Calculated properties

distorted form of the adsorbate-free c-TaN(100) surface, surface Ta atom (bonded to H and 5 N; 0.7 Å below the adsorbate-free surface's top heavy atom) beside intact adsorbed SiHMe3, adsorbed at a surface density of 0.65 × 10¹⁴ per cm²; RPBE ΔSCF on r2SCAN+rVV10 geometries (remark: its lab check passed, but had no case like this; the thin slab distorts; the surface is metastable, as it has a lower form; the slab is probably too thin, so it may be 0.4 eV off; at best metastable, as a reacted form is lower); core-level Ta 4f7/2 binding-energy shift (relative to the substrate's own line) -0.13 eV